Simulation summary

* bare W(110) versus amorphous Si3N4 with 4.3 NH2 and 4.3 NH per nm², initial uptake of MoCl5 after the inhibitor N,N-dimethylaniline (100 Pa; a full layer wherever it stays), precursor at 10 Pa: transition-state theory on r2SCAN+rVV10 (no better than guessing on published processes) (remark: this method missed its lab check on sticking probabilities; first steps on ideal surfaces, not a film's selectivity; one patch of a glass that a learned potential made; the slab has a lower form; this approach missed its lab check on selectivity; uptake on Si3N4 may be too high; uptake on W(110) may be too high) log10 of the W(110)/Si3N4 uptake rate ratio at 250 °C 0.0, log10 of the W(110)/Si3N4 uptake rate ratio at 400 °C 0.1